Simulation summary

At the DFT (r2SCAN) level, orthorhombic Y₂Ga₄Al₃ (space group Cmce) shows a plasma frequency ω_p of 4.13 eV, a root-mean-square Fermi velocity of 6.31 ×10⁵ m/s, a resistivity–mean free path product (ρλ) of 19.5 ×10⁻¹⁶ Ω m², an ω_p,min of 3.21 eV, a ħω_p (max) of 4.74 eV and a resistivity–mean free path product along the best axis of 15.4 ×10⁻¹⁶ Ω m².